First-principles data

Q: What does HSE06 give for Mg on Si's site in alpha-quartz SiO2 in P3221 (net spin 0 μB at charge 0 and 1 μB at charge -1) (remark: it has rearranged away from the named sites; a lower electronic state was found; one vibration describes it poorly; such barriers missed their lab check, and real ones can be far lower)?
A: The classical capture barrier from the configuration-coordinate curves (electron capture at charge 0) is 0.00 eV and the classical capture barrier from the configuration-coordinate curves (hole capture at charge -1) is 0.00 eV.

Task: estimate the PBEsol on rescaled r2SCAN geometries result for a freestanding 0.63 nm (100) film of molybdenum in Im-3m (4 atomic planes, ordered array of 10.1 F adatoms per nm² on the upper surface, at 300 K, current flow in the [011] direction) (remark: not checked against measurements).
Answer: ballistic conductance per width 6.34 G₀/nm, ballistic conductance per cross-sectional area 0.785 ×10¹⁵ S/m², ratio to the bulk's ballistic conductance per area 0.636 and ratio to the bulk's conductivity (at the same constant relaxation time) 0.375

Q: What does ωB97M(2)//PBE0-D3(BJ) give for the gas-phase reaction SiH2(OH2) → SiH2 + H2O (remark: not checked against measurements)?
A: The bond dissociation enthalpy at 298 K is 60.2 kJ/mol.

Q: What does rev-vdW-DF2 give for Al(CH2CHCH2)(C2H5)(a) → Al(CH2CHCH2)(a) + C2H5(a), NiAl(110), Al/Ni termination (remark: this method puts whole depositions too far uphill)?
A: The reaction energy (each species adsorbed separately) is 0.54 eV.

Task: estimate the LAK on r2SCAN geometries result for a Zn atom (bonded to 4 O at 1.89 to 2.05 Å) (the higher in coupling of 2 such) in low-density a-InGaZnO4 model with ρ = 5.24 g·cm⁻³ (no defects, quench #1) (remark: such values missed their lab check; a learned potential made the glass).
Answer: quadrupole coupling C_Q of ⁶⁷Zn 23.5 MHz

Task: estimate the HSE06 on r2SCAN geometries result for an O atom (bonded to 1 In, 1 Ga and 2 Zn; 2.61 Å from the defect) at an O vacancy holding two H (charge 0; as two H on metals; the missing O was bonded to 3 In and 1 Ga; nearest metals Ga at 1.9 Å, In at 2.3 Å, In at 2.3 Å, In at 2.4 Å and In at 3.5 Å) in amorphous In-Ga-Zn oxide (In:Ga:Zn = 5:1:3) (remark: such values missed their lab check; a learned potential made the glass).
Answer: quadrupole coupling C_Q of ¹⁷O 3.46 MHz

Task: estimate the ωB97M-V//ωB97X-D3(BJ) result for gaseous HfCl2(OtBu) (name: (tert-butoxo)dichlorohafnium).
Answer: Hf 5d share of the extra electron's orbital in the relaxed anion 48 %, Hf 6s share of the extra electron's orbital in the relaxed anion 44 %, share of the extra electron's orbital in the relaxed anion that lies outside the free atoms' occupied shells 7 % and root-mean-square radius of the extra electron's orbital in the relaxed anion 2.1 Å

Q: What does r2SCAN+rVV10 on rescaled r2SCAN geometries give for N at a vacancy trap on the Ti sublattice of titanium monosilicide in Pnma (N coordinated by 2 Si and 3 Ti) (remark: not checked against measurements)?
A: The binding energy of interstitial N to the vacancy (positive if they attract, without zero-point energy) is 0.70 eV and the binding energy of interstitial N to the vacancy (positive if they attract, with zero-point energy from r2SCAN) is 0.70 eV.

Task: estimate the HSE06 result for arsenic at the oxygen position in monoclinic gallium(III) oxide (O site with Ga coordination number 4 and average bond distance 2.01 Å, supercell moment 0 μB for charge +5, 1 μB for charge +4) (remark: it has rearranged away from the named sites; the same atoms are lower as another defect; one charge is never the lowest (negative U); an unsure charge correction; such values missed their lab check).
Answer: relaxation energy (charge +5, from the geometry of charge +4) 1.95 eV, Huang Rhys factor (charge +5, from the geometry of charge +4) 45, effective phonon energy (charge +5, along the +5/+4 configuration coordinate) 40 meV and effective phonon energy (charge +4, along the +5/+4 configuration coordinate) 30 meV

Task: estimate the LAK + a wind-force scattering model result for the vacancy-mediated Si self-diffusion jump in nickel monosilicide in Pnma (jump distance 3.16 Å, fractional displacement (-0.5, 0, 0.33)) (remark: the same calculation in r2SCAN missed its lab check; its sign is often wrong in transition metals).
Answer: electron-wind coefficient K, the wind's effective charge times the resistivity (negative if pushed along the electron flow) (current along the jump) -40 μΩ cm

Q: What does r2SCAN+rVV10//rev-vdW-DF2 give for the reaction cyclo[C(CH3)(O)CHCHCHCH]* → (MeCp)* + O* on Ir(111) (remark: not checked against measurements)?
A: The reaction energy (each species adsorbed separately) is -0.48 eV.

Q: What does ωB97M(2)//PBE0-D3(BJ) give for the gas-phase reaction Hf(MeCp)F3 → Hf(MeCp)F2 + F (remark: not checked against measurements)?
A: The bond dissociation enthalpy at 298 K is 648.5 kJ/mol.